RPBE//rev-vdW-DF2 gives BH2N(C(CH3)(NCH3))(CH3)* → Me-amd* + BH2* on the Ru(10-11) surface (Me-amd: N,N'-dimethylacetamidinate) an activation barrier from the adsorbed reactant of 1.11 eV and an energy of the transition state relative to the gas-phase reactant of -0.52 eV.
r2SCAN+rVV10//rev-vdW-DF2 gives the reaction Al(N(CH3)2)(CH3)2* → Al(N(CH3)2)(CH3)* + CH3* on Mo(111) (remark: the same calculation in rev-vdW-DF2 missed its lab check; the saddle has no imaginary mode on a rigid slab) an activation barrier from the adsorbed reactant of 0.47 eV and an energy of the transition state relative to the gas-phase reactant of -3.62 eV.